Simulation summary

tetragonal K3IrO4 (No. 139) / DFT (r2SCAN) / nearest-neighbour bond length d(Ir–O) 1.85 Å / nearest-neighbour bond length d(K–O) 2.60 Å
monoclinic Sc6BiAs2P3 (No. 12) / DFT (r2SCAN) / nearest-neighbour bond length d(Sc–P) 2.60 Å / nearest-neighbour bond length d(Sc–As) 2.73 Å / nearest-neighbour bond length d(Sc–Bi) 2.88 Å
tetragonal Cu2AuAsSe4 (No. 121) / DFT (r2SCAN) / nearest-neighbour bond length d(Cu–Se) 2.39 Å / nearest-neighbour bond length d(As–Se) 2.44 Å / nearest-neighbour bond length d(Au–Se) 2.59 Å
cubic LaSc3Fe (No. 221) / DFT (r2SCAN) / nearest-neighbour bond length d(Sc–Fe) 2.49 Å / nearest-neighbour bond length d(La–Sc) 3.52 Å